First-principles data

Sc3MnIn2 [P4/mmm] by DFT (PBEsol) → elastic tensor component C13 70.70 GPa, elastic tensor component C33 96.72 GPa, elastic tensor component C44 63.10 GPa, largest on-site spin moment 1.010 Bohr magnetons, Poisson's ratio (Voigt–Reuss–Hill average) 0.285, aggregate compressional wave velocity V_P 4.869 km/s
tetragonal CuLaCa₂ [P4mm] by DFT (PBEsol) → elastic tensor component C13 18.67 GPa, elastic tensor component C33 36.69 GPa, elastic tensor component C44 16.93 GPa, intraband plasma frequency ω_p (isotropic average) 2.839 eV, unscreened plasma energy in the basal plane 2.858 eV, free-carrier plasma energy in the c direction 2.801 eV